DFT results

GaIn2BP4 [Pm, No. 6] by hybrid DFT (HSE06) → ΔH_f -0.22 eV per atom
ZrVRu2 [P4/mmm, No. 123] by DFT (LDA) → ΔH_f -0.30 eV per atom
double perovskite Ba2InTaO6 by DFT (r2SCAN) → ΔH_f -2.98 eV per atom
Zr2Sn [Cmmm, No. 65] by DFT-PBEsol → ΔH_f -0.53 eV per atom
MgCd2O3 [P3m1] by DFT (LDA) (remark: doubtful: it includes the strain energy of another functional's geometry) → ΔH_f -1.70 eV per atom
CaCu2Zn2 [I4/mmm, No. 139] by hybrid DFT (HSE06) → ΔH_f -0.13 eV per atom
CsKCaH4 [I4mm] by DFT-PBEsol → ΔH_f -0.35 eV per atom
Au2AgSn [I-4m2] by TM → ΔH_f -0.11 eV per atom
MgGa2SnN4 [Pmm2, No. 25] by DFT-PBEsol → ΔH_f -0.46 eV per atom
CsMgBeCl5 [P1, No. 1] by optPBE-vdW (remark: doubtful: it relaxed to a cell whose proportions differ from the given one's by over 8%) → ΔH_f -1.99 eV per atom
GeSn3Te3Se [Amm2, No. 38] by PET-OMAD-S (machine-learned potential) → ΔH_f -0.26 eV per atom
Mg7BeSe8 [P3m1, No. 156] by mBEEF (remark: doubtful: it includes the strain energy of another functional's geometry) → ΔH_f -1.33 eV per atom
La2B3C [Imm2, No. 44] by hybrid DFT (HSE06) → ΔH_f -0.19 eV per atom
Cu2CdGeSe2S2 [P1] by vdW-DF-C09 → ΔH_f -0.39 eV per atom
WRh2Cu [Pmmm, No. 47] by AM05 → ΔH_f -0.13 eV per atom
BaAu2In [R-3m] by r2SCAN+rVV10 → ΔH_f -0.61 eV per atom